DFT results

compound, space group, theory, remark, result
FeRu₃Al₄, I4/mmm, r2SCAN, -, plasma frequency 4.77 eV; rms Fermi velocity 6.39 ×10⁵ m/s; resistivity times mean free path 14.2 ×10⁻¹⁶ Ω m²; lowest plasma frequency 4.73 eV; highest plasma frequency 4.86 eV; resistivity times mean free path along best axis 13.8 ×10⁻¹⁶ Ω m²
yttrium scandium gallium garnet (Y₃Sc₂Ga₃O₁₂), -, HSE06, -, computed band gap 5.51 eV
CaAu₃Ga, Pa-3, r2SCAN, -, interband ε2 (0.5 eV) 71; interband ε2 (0.75 eV) 53; interband ε2 (1 eV) 55; interband ε2 (1.25 eV) 53; interband ε2 (1.5 eV) 39; interband ε2 (2 eV) 22
CuAgAu2, Pmm2, r2SCAN, -, mean interband ε2 from 800 to 2500 nm 25
α2-Au₃Zn, -, r2SCAN, -, elastic constant (C44) 28.7 GPa; elastic constant (C55) 43.3 GPa; elastic constant (C66) 44.1 GPa
Ti5In2Si2, Cmce, r2SCAN, -, interband ε2 (3 eV) 12; interband ε2 (5 eV) 11
Ti₈CO₃, C2/m, r2SCAN, "metallic, and in good metals electrons carry most of the heat", bulk over shear modulus 1.59; longitudinal sound speed 8.36 km/s; transverse sound speed 4.88 km/s; mean sound speed 5.42 km/s; Debye temperature 698 K; minimum lattice thermal conductivity 1.9 W/(m K)
Sm3FeO6, Cmc21, r2SCAN+U, -, mean Bader basin volume (Sm) 15.4 Å³; mean Bader basin volume (Fe) 10.2 Å³; mean Bader basin volume (O) 14.5 Å³